Computed values

Calculations on InAlPAs [Pmn2<sub>1</sub>] (constrained to the InGaPAs lattice) with r²SCAN (remark: without LO-TO splitting) yield a highest-frequency Γ mode without LO–TO splitting of 421 1/cm. Calculations on CoNi<sub>2</sub>In [I-4m2] with r2SCAN+rVV10 yield a net magnetization of 0.63 μB/atom. With HSE06, we obtain for Rb<sub>2</sub>MgMnF<sub>6</sub> [P4/mmm] (+1% biaxial strain parallel to (001)) (remark: not the ground state) a lattice strain Δd/d<sub>0</sub> of the (001) planes of -0.721 %. Calculations on W<sub>6</sub>CoPtNi<sub>4</sub> [Amm2] with PBEsol yield a volume of 13.3 Å³/atom.